DFT results

Crystal & Symmetry & System & Functional & Strong-absorption onset (α = 10 μm⁻¹) [eV] & Optical reflectivity at a wavelength of 589 nm [%] & Index of refraction at 589 nm & Optical constant k at λ = 589 nm & Index of refraction at 193 nm & Optical constant k at λ = 193 nm \\
\hline
Ca2SnGeO6 & #87 & on the lattice of Ca2TiGeO6 & evGW@r2SCAN & 7.015 & 8.225 & 1.804 & 0.000 & 2.089 & 0.014 \\